Simulation summary

[ωB97M-V/C-PCM//B3LYP-D4] aqueous-phase scission of the silicon–oxygen bond in Si(OSiH3)(OH)2-OSiH3 (a molecular model for SiO2) by H2O2 (whose oxygen–oxygen bond stays intact), extra explicit waters: 3, etchant: 1 M, mechanism: associative (remark: this method missed its lab check): ΔG of the reactant complex vs. separated reactants (25 °C) = 19.2 kJ mol⁻¹, relative Gibbs energy of TS1 (Si-O bond forming and H transfer, 25 °C, separated reactants taken as zero) = 77.0 kJ mol⁻¹, ΔG for forming the first intermediate, an adduct, from the separate reactants at 25 °C = 75.1 kJ mol⁻¹, ΔG of TS2 vs. separated reactants (H transfer, 25 °C) = 84.8 kJ mol⁻¹, ΔG of the second intermediate vs. separated reactants (adduct, 25 °C) = 78.0 kJ mol⁻¹, Gibbs energy ΔG of the Si–O bond-breaking transition state TS3 at 25 °C referenced to infinitely separated reactants = 81.8 kJ mol⁻¹
[r2SCAN meta-GGA] amorphous Ga2O3, O atom (bonded to 3 Ga; 3.01 Å from the defect) (the lower in shift of 2 such) at an O vacancy holding two H (charge 0; as two H on metals; the missing O was bonded to 3 Ga; nearest metals Ga at 1.8 Å, Ga at 1.8 Å, Ga at 2.5 Å, Ga at 3.1 Å and Ga at 3.5 Å) (remark: not checked against measurements; a learned potential made the glass; with the core hole its sign may differ): initial-state ΔBE(O 1s) vs. the O mean in the defect-free film = 0.42 eV, O 1s BE shift (initial state only, same atom, defective minus pristine) = 0.29 eV
[DFT-LDA] 16-formula-unit brookite TiO2 cell containing 1 Ca in place of Ti and 1 vacant O site, most stable configuration found, fully relaxed cell (remark: the same calculation in r2SCAN+rVV10 missed its lab check; the rutile cell can't hold a distortion that may lower it; these methods wrongly put other TiO2 phases below rutile; the brookite cell's phonons weren't tested): E_rel (rutile reference) = -54.2 meV per formula unit
[transition-state theory on rev-vdW-DF2//r2SCAN+rVV10] amorphous HfO2 with 6.7 OH per nm², bis(ethylcyclopentadienyl)ruthenium adsorbed on a full inhibitor layer of acetic acid (bound by AcOH + OH* → C2H3O2* + H2O; 6.7 per nm²), less one molecule per cell,, 1.19 nm² cell, gas at 10 Pa (remark: not checked against measurements; one patch of a glass that a learned potential made; with estimated vibrations): log10(θ) at adsorption-desorption equilibrium for the intact molecule, 250 °C, reactions ignored = -9.4
[DFT (PBEsol)] polar orthorhombic HfO2 (space group 29) with cation-site Cd at 6.25% and compensating O vacancies on 3.12% of the O sublattice, stress-free, one SQS (Hf30Cd2O62), homogeneous switching, polar layers become spacers and spacers become polar (remark: not checked against measurements): polarisation switching barrier = 70.4 meV per formula unit, reaction energy of polarization switching, E_final − E_initial, without dopant rearrangement = 40.2 meV per formula unit, switched charge density along c divided by two (P_s) = 49.1 μC/cm²
[HSE06 hybrid DFT] 3C-silicon carbide, boron interstitial, q = +3: B–C distance to the 4 nearest C neighbors = 1.74 Å, B–C bond-stretching force constant (4 nearest C neighbours) = 1.9 eV/Å², B–Si distance to the 6 nearest Si neighbors = 2.30 Å, B–Si bond-stretching force constant (6 nearest Si neighbours) = 5.9 eV/Å²
[rev-vdW-DF2] OH* ⟶ H* + O* dissociation on the Si-terminated (111) facet of TiSi2 (C54 phase) (remark: this method missed its lab check): activation energy from the adsorbed reactant = 0.69 eV
[r2SCAN meta-GGA] amorphous In-Ga-Zn oxide (In:Ga:Zn = 10:1:1), In atom (bonded to 5 O at 2.03 to 2.24 Å), defect-free, quenched sample 2 (remark: such values missed their lab check, which had only other elements; a learned potential made the glass): quadrupole coupling constant C_Q of ¹¹⁵In = -252 MHz, asymmetry parameter of the nuclear quadrupole interaction = 0.38